First-principles data

compound & symmetry & method & density of states within about 0.2 eV of the Fermi level [states/eV per atom] \\
\hline
NbWCN & Pmn21 & HSE06 & 0.061 \\